Computed values

PBEsol run on single V adatom on F-terminated Si(111) (one F per surface Si atom) (remark: the same calculation in r2SCAN+rVV10 missed its lab check on barriers; an idealized termination) finished: hopping barrier along the easiest diffusion direction = 0.149 eV